- PtC8S4F12 (P2_1/c), (011) surface: r2SCAN+D4 surface energy per unit area 0.07 J/m²
- YWC2 (Pnma): DFT (r2SCAN) shear modulus μ 122 GPa, E 309 GPa
- V2Te2O9 (Fdd2), (010) surface: DFT (r2SCAN) surface energy per unit area 0.42 J/m²
- Ti6N (P-31m): DFT (r2SCAN) shear modulus μ 78 GPa, E 197 GPa
- LaAl3Ge3 (R-3), (11-26) surface: DFT (r2SCAN) surface energy per unit area 0.82 J/m²
- Zr4BN2 (Cmmm), (201) surface: DFT (r2SCAN) (remark: on (201), with the saddle 0.06 eV below the gas) r2SCAN H2(g) dissociative chemisorption barrier 0 eV
- HfTaN2 (Pbcm): DFT-PBEsol magnetic moment 0.00 μ_B/atom
- Ti2InN MAX phase, (10-10) surface: the study of adsorption in HSE06+D4 (starting from r2SCAN's structures) H adsorption energy (HSE06+D4) -0.67 eV, HSE06-D4 adsorption energy of OH -1.50 eV, E_ads(H) − E_ads(OH) (HSE06+D4) 0.84 eV
- L10 TiGa: DFT (LDA) magnetic moment 0.00 μ_B/atom
- Rb2VO3 (Cmcm): r2SCAN+U formation enthalpy -2.25 eV/atom
- Cu6ZrO8 (Fm-3m), (110) surface: DFT (r2SCAN) surface energy per unit area 0.95 J/m²
- CsGaS3 (P2_1/c): DFT (r2SCAN) shear modulus μ 6 GPa, E 15 GPa
- PrMg2Au4 (I4/mmm): DFT (r2SCAN) ρ 11.62 g/cc, E_hull (compound itself excluded from the hull) -11 meV atom⁻¹, total DOS at the Fermi energy 0.42 per eV per atom
- La3InTe2 (Immm): r2SCAN+rVV10 magnetic moment 0.00 μ_B/atom
- YNi4Si (Cmmm), (041) surface, NM calculation: DFT (r2SCAN) surface energy per unit area 1.99 J/m²
- Ti3SiO (Cmcm), (130) surface: DFT (r2SCAN) surface energy per unit area 1.58 J/m²
- Ti4MoC5 (R-3m), isolated Nb solute atom: DFT (r2SCAN) dissolution energy of niobium -1.94 eV, enthalpy of solution of Nb at saturation -0.35 eV, volume change per Nb solute atom 2.2 Å3
- PbY2Te4 (P2/m), (111) surface: r2SCAN+rVV10 surface energy per unit area 0.41 J/m²
- Pr2MgSb4 (P-4m2), (112) surface: r2SCAN+rVV10 surface energy per unit area 0.85 J/m²
- petedunnite (CaZnSi2O6) (C2/c): hybrid DFT (HSE06) formation enthalpy -2.74 eV/atom
- CaCrO3 (Pnma), double counting: following, kelvin: 600: r2SCAN+DMFT at 600 K, paramagnetic energy gap from paramagnetic DMFT 0.0 eV, largest long-time local moment (z component, paramagnetic DMFT) 1.77 μ_B, largest instantaneous local magnetic moment along one axis from DMFT 2.27 μ_B
- Hf2AlN MAX phase: DFT (r2SCAN) compression modulus 166 GPa
- Si2BP (I-42d): DFT (r2SCAN) average volume per atom 15.2 A^3/atom
- rocksalt zinc monoxide, Cu interstitial: the study of a defect (r2SCAN, against HSE06's band edges) E_f(defect) at EF = (EV + EC)/2 for the most favorable chemical potentials 2.96 eV, formation energy of the interstitial with the Fermi level at midgap, referenced to the pure element 2.96 eV
- TmAgTe2 (P-421m): r2SCAN+rVV10 ρ 7.76 g/cc, E_hull (compound itself excluded from the hull) 2 meV atom⁻¹ [experimental value: density = 7.78 g/cm³ (tetragonal, AgGdTe2 type, X-ray)]
- AgMg7V8O16 (P-1): DFT (r2SCAN) ρ 4.99 g/cc, E_hull (compound itself excluded from the hull) 121 meV atom⁻¹, energy of cohesion 5.50 eV/atom, total DOS at the Fermi energy 0.27 per eV per atom
- L12 CoNi3, (111) surface: RPBE (remark: on (111), next to Co and Ni) dissociation barrier of adsorbed N2 (RPBE) 2.40 eV, RPBE energy barrier for dissociative chemisorption of N2(g) 2.15 eV, DFT-RPBE energy of side-by-side N2 dissociation products 1.12 eV, ETS for N2 dissociation in RPBE 2.147 eV
- CuHg2AlS4 (I-4): DD-r2SCANH with spin-orbit coupling calculated electronic band gap 1.24 eV
- Cs2Zn3SnP4 (Cm), (010) surface: r2SCAN+rVV10 (remark: a learned potential puts a cut that couldn't be used 0.06 J/m² lower) electron affinity (semilocal DFT) 2.85 eV, ionization potential (semilocal DFT) 3.23 eV
- spinel zinc aluminum sulfide: hybrid DFT (HSE06) calculated minimum direct band gap 3.47 eV
- FeB-type YCu (Pnma): DFT (r2SCAN) average volume per atom 21.5 A^3/atom
- Zr3ZnGa3 (C2/m): DFT (r2SCAN) formation enthalpy -0.64 eV/atom